First-principles data

- Pb7S5Te2 (P-1): PBEsol unit-cell parameter a 4.288 Å, cell parameter along the b axis 7.423 Å, c 12.83 Å
- titanium disulfide (TiS2) (P-3m1), two-dimensional crystal, layer count 5: LDA density of states within about 0.2 eV of the Fermi energy 0.211 states/eV per atom
- niobium (Nb), (111)-oriented surface, 4.8 Å thick layer: PET-MAD-S 1.6 (machine-learned potential) surface energy per unit area 2.62 J/m² [experimental value: Nb (Im-3m): mean surface energy 2.1 J/m² (high temperature, near melting point)]
- InGa2P3 (Imm2), (010)-oriented surface, 17.7 Å thick layer: PBEsol surface energy per unit area 0.83 J/m²
- α-calcium hydride, (100)-oriented surface, 11.8 Å thick layer: PBE E_vac − E_VBM 5.36 eV
- K2Sn2CTe (P3m1), (11-20)-oriented surface, 3.8 Å thick layer: LDA electron work function 2.88 eV
- Zr2CN (P4/nmm): PBEsol density of states within about 0.2 eV of the Fermi energy 0.220 states/eV per atom
- TaVC2 (R-3m), (10-10)-oriented surface, 4.4 Å thick layer: PBEsol electron work function 4.13 eV
- BAl2As2Sb (Imm2), (100)-oriented surface, 3.9 Å thick layer: PBE+D3(BJ) computed band-gap energy 1.56 eV
- ordered W0.5Mo0.5, (010)-oriented film, around 9 Å thick, {110} surface in the parent cubic setting, substitutional Ta on the outermost Mo sites: PBE electron work function 4.76 eV
- Na2ZrSe3 (P-1): r2SCAN (remark: doubtful: it includes the strain energy of another functional's geometry) heat of formation -1.49 eV/atom
- Ga3Al2P2As3 (R3m), neutral H(i) defect, 30-site supercell: PBE maximum host-atom displacement 0.537 Å
- PdAu, (11-20)-oriented film, around 7 Å thick, {110} surface in the parent cubic setting, substitutional Ag on the outermost Pd sites: PBE average nearest-neighbour interatomic distance 2.841 Å, separation of the outermost nuclei along the surface normal 5.834 Å, separation between a replacement atom and the closest atom in the rest of the thin film 2.834 Å
- Bi2Te2S, two-dimensional crystal: PBE0@PBE computed band-gap energy 2.02 eV
- InTaS2Se2 (Pm), two-dimensional crystal, 1 layer thick: r2SCAN (remark: doubtful) electron affinity χ 5.40 eV
- Hf2ZrTiO8 (Pm): MACE-MPA-0 (machine-learned potential) heat of formation -3.49 eV/atom
- dihafnium sulfide (Hf2S) (P6_3/mmc), (10-10)-oriented surface, 5.9 Å thick layer: PBE average nearest-neighbour interatomic distance 2.542 Å, film thickness measured between the outermost atomic centers 4.479 Å, separation of the closest pair of atoms 2.510 Å
- ordered In0.5Ga0.5N (R3m), Pb(Ga) defect, 1/7 substitution: PBE (remark: doubtful) net μ_spin per cell 0.110 μ_B, max. atomic spin moment ms 0.016 μ_B
- BeAlB, (110)-oriented film, ca. 9 Å thick, outermost aluminum exchanged for magnesium: PBEsol+D3 electron work function 3.88 eV
- K2BiSbF12 (Cmmm): SevenNet-0 (machine-learned potential) highest Gamma-point phonon wavenumber of the calculated cell 621.1 cm-1, energy relative to the composition-weighted average of KBiF6 and KSbF6 in their P42/mcm forms 0.764 meV atom⁻¹
- TiSiC2 (P3m1): PBE computed band-gap energy 1.14 eV
- PtNiAl3 (P3m1): LDA (remark: doubtful: it includes the strain energy of another functional's geometry) heat of formation -0.83 eV/atom
- TaSiC2 (P3m1), As(C) defect (next to 4 Ta), 1/16 substitution: r2SCAN density of states within about 0.4 eV of the Fermi energy 0.249 states/eV per atom
- ordered Sb2Se1.5Te1.5 (C2/m), two-dimensional crystal, layer count 2: PBE E_vac − E_VBM 4.76 eV